Computed values

We ran WC on neutral C_{N} (site 2 of 2) in monoclinic ordered Hf3.5Ti0.5C3N (Cm) (32-atom simulation cell) and found that its density of states within about 0.4 eV of the Fermi level is 0.151 states/eV per atom.

We ran r2SCAN+SOC on neutral V_{Ge} (site 2 of 3) in tetragonal La2PdCu3Ge4 (P-4m2) (30-atom simulation cell) and found that its density of states within about 0.4 eV of the Fermi level is 0.434 states/eV per atom.

When Cd_{Sb} in orthorhombic Nb5Ge2Sb (Fmmm) (1/4 substitution) is calculated with HSEsol, the density of states within about 0.4 eV of the Fermi level is 0.374 states/eV per atom.

We ran r2SCAN+SOC on SnGe4 (I41/a) and found that its density of states within about 0.4 eV of the Fermi level is 0.024 states/eV per atom.

We ran r2SCAN meta-GGA on Sb_{Sn} in tetragonal YRh2Sn (P4/mmm) (1/8 substitution) and found that its density of states within about 0.4 eV of the Fermi level is 0.575 states/eV per atom.

When tetragonal ordered Ni5Al0.5Ga0.5As (I4/mmm) is calculated with DFT (PBEsol), the density of states within about 0.4 eV of the Fermi level is 0.412 states/eV per atom, the shear modulus (Hill average) is 87.68 GPa, the Young's modulus (Hill average) is 228.6 GPa, the highest zone-centre vibration of the computed cell is 347.0 cm⁻¹, the energy of mixing from Ni5GaAs and Ni5AlAs in the P4/mmm structure is 0.798 meV/atom and the Poisson's ratio (Hill average) is 0.304.

When In2BiSb3 (P-6m2) is calculated with DFT (PBEsol), the density of states within about 0.4 eV of the Fermi level is 0.527 states/eV per atom.

We ran r2SCAN meta-GGA on neutral Mo_{Ge} (next to 2 Ge and 8 Nb) in monoclinic Nb4MoGe3 (C2/c) (32-atom simulation cell) and found that its density of states within about 0.4 eV of the Fermi level is 0.541 states/eV per atom.

We ran r2SCAN meta-GGA on FeRh6Pt (P4/mmm) and found that its density of states within about 0.4 eV of the Fermi level is 1.196 states/eV per atom and its largest spin moment on one atom is 3.390 μB.

We ran r2SCAN meta-GGA on rhombohedral Mn2Pd4SnSb (R-3m) and found that its density of states within about 0.4 eV of the Fermi level is 0.388 states/eV per atom, its spin polarisation near the Fermi level is -6.89 % and its largest spin moment on one atom is 4.313 μB.

We ran HSE12s on Zr substituting for Al in Co2AlSi2 (P-3m1) (1 in 9) and found that its density of states within about 0.4 eV of the Fermi level is 0.218 states/eV per atom.

We ran TPSS on tetragonal ordered Hf0.5Ti0.5FeIrGa (P-4m2) and found that its density of states within about 0.4 eV of the Fermi level is 0.319 states/eV per atom.

We ran DFT-LDA on hexagonal Sc5As3 (P63/mcm) and found that its density of states within about 0.4 eV of the Fermi level is 0.787 states/eV per atom.

When Pd_{Ir} in cubic IrSn2 (Fm-3m) (1/8 substitution) is calculated with optB88-vdW, the density of states within about 0.4 eV of the Fermi level is 0.419 states/eV per atom.

When neutral Vac_{V} (site 3 of 5) in orthorhombic V12CuGe3 (Pmmm) (32-atom simulation cell) is calculated with DFT (PBEsol), the density of states within about 0.4 eV of the Fermi level is 1.218 states/eV per atom.

When neutral V_{Si} (next to 3 Hf and 6 Pd) in trigonal HfPdSi (P31m) (27-atom simulation cell) is calculated with DFT (PBEsol) (remark: doubtful: the average over energy may be far from the value at the Fermi level itself, and can even change the other way), the density of states within about 0.4 eV of the Fermi level is 0.413 states/eV per atom.

We ran r2SCAN+SOC on As substituting for Ge in BaNi2Ge (P63/mmc) (1 in 8) and found that its density of states within about 0.4 eV of the Fermi level is 0.666 states/eV per atom.

When Pb substituting for Tl (site 2 of 2) in AuTlSb (Pna21) (1 in 8) is calculated with r2SCAN+SOC, the density of states within about 0.4 eV of the Fermi level is 0.306 states/eV per atom.

We ran r2SCAN meta-GGA on a neutral Pd interstitial in Pd3Bi2S2 (I213) (28-atom cell) and found that its density of states within about 0.4 eV of the Fermi level is 0.268 states/eV per atom.

When neutral B_{i} in triclinic Au4In10Bi (P-1) (30-atom simulation cell) is calculated with DFT (PBEsol), the density of states within about 0.4 eV of the Fermi level is 0.369 states/eV per atom.

When Lu_{Sc} (10-fold site) in rhombohedral Sc3Pd2 (R-3) (1/18 substitution) is calculated with HSE12s, the density of states within about 0.4 eV of the Fermi level is 0.817 states/eV per atom.

We ran r2SCAN-L on Nb4W5 (I4/mmm) and found that its density of states within about 0.4 eV of the Fermi level is 0.657 states/eV per atom.

When Al_{Sn} (site 1 of 3) in monoclinic LaPtSn2 (P21/m) (1/16 substitution) is calculated with r2SCAN+SOC, the density of states within about 0.4 eV of the Fermi level is 0.359 states/eV per atom.

When neutral V_{Si} (site 6 of 11) in triclinic ordered Ge1.5Si5.5C (P1) (32-atom simulation cell) is calculated with HSE06 hybrid DFT, the density of states within about 0.4 eV of the Fermi level is 0.107 states/eV per atom.

We ran HSE06 hybrid DFT on neutral V_{Ga} (site 2 of 3) in tetragonal La2PdNi3Ga4 (P-4m2) (30-atom simulation cell) and found that its density of states within about 0.4 eV of the Fermi level is 0.607 states/eV per atom.

When Ga substituting for Sn (next to 6 S) in ZrSnS2Te2 (P3m1) (1 in 8) is calculated with r2SCAN+D3(BJ), the density of states within about 0.4 eV of the Fermi level is 0.275 states/eV per atom.

We ran r2SCAN meta-GGA on Ta substituting for Ti (site 2 of 2) in Ti4SnC2P (P-6m2) (1 in 16) and found that its density of states within about 0.4 eV of the Fermi level is 0.344 states/eV per atom.

When neutral V_{Ni} (10-fold site) in monoclinic YCo4Ni8 (C2/m) (26-atom simulation cell) is calculated with r2SCAN meta-GGA, the density of states within about 0.4 eV of the Fermi level is 0.939 states/eV per atom, the spin polarisation near the Fermi level is -66.17 %, the net spin moment of the cell is 22.05 μB and the largest spin moment on one atom is 1.798 μB.

We ran DFT (PBEsol) on orthorhombic Sc3RuGa2AlZn2 (Amm2) and found that its density of states within about 0.4 eV of the Fermi level is 0.752 states/eV per atom, its shear modulus (Hill average) is 41.72 GPa, its Young's modulus (Hill average) is 109.9 GPa, its highest zone-centre vibration of the computed cell is 316.9 cm⁻¹, its energy of mixing from Sc3RuGa2Al3 and Sc3RuGa2Zn3 in the P-62m structure is -0.101 meV/atom and its Poisson's ratio (Hill average) is 0.317.

We ran HSEsol on Heusler-type trimanganese silicide and found that its density of states within about 0.4 eV of the Fermi level is 0.303 states/eV per atom, its spin polarisation near the Fermi level is -95.11 % and its largest spin moment on one atom is 1.064 μB. Measurements on it find an ordered moment of 0.2 μB (Heusler type, for Mn, Mn II site, approximate).

When Ti2WAl (P4/mmm) is calculated with HSE06 hybrid DFT, the density of states within about 0.4 eV of the Fermi level is 0.433 states/eV per atom.

We ran r2SCAN+rVV10+SOC on neutral V_{Sc} (site 1 of 2) in monoclinic Sc3AsTe2 (C2/c) (36-atom simulation cell) and found that its density of states within about 0.4 eV of the Fermi level is 0.487 states/eV per atom.